DFT (r2SCAN) predicts that Sc4W2Ga3C3 in C2/c has a resistivity times mean free path along worst axis of 50.9 ×10⁻¹⁶ Ω m².
DFT (r2SCAN) gives Ca2La2Pd3 in R-3m a states at the Fermi level per eV per atom of its element (Ca 3d) of 0.47, a states at the Fermi level per eV per atom of its element (La 5d) of 1.00, a states at the Fermi level per eV per atom of its element (La 4f) of 0.10 and a states at the Fermi level per eV per atom of its element (Pd 4d) of 0.12.
DFT (r2SCAN) predicts that ScBe13 in Fm-3c has a bulk modulus of 115 GPa.
r²SCAN+rVV10 predicts that C4H12CuN2O4 in P21/c has an effective density of valence states at 300 K of 5e+20 per cm³, a distance to the next valence band of its spin of 0.00 eV and a distance to the valence top of the other spin of 0.71 eV.
DFT (r2SCAN) gives Ca5MgCu2 in Immm a shear modulus of 10.4 GPa, a Young's modulus of 27.4 GPa, a Poisson ratio of 0.32, a density of 2.35 g/cm³, a hydrostatic bulk modulus of 25.0 GPa and a universal anisotropy index of 1.2.
DFT (r2SCAN) predicts that HoNi10Si2 in P4/nmm has a nearest neighbours (Ni–Si) of 2.29 Å, a nearest neighbours (Ni–Ni) of 2.37 Å and a nearest neighbours (Ho–Ni) of 2.86 Å.
DFT (r2SCAN) gives HfZrTa2Sn2 in I4mm a mean Bader basin volume (Hf) of 16.9 Å³, a mean Bader basin volume (Zr) of 16.5 Å³, a mean Bader basin volume (Ta) of 18.8 Å³ and a mean Bader basin volume (Sn) of 27.4 Å³.
DFT (r2SCAN) predicts that Ce5YP6 in C2/m has a net moment of 0.37 μB/atom.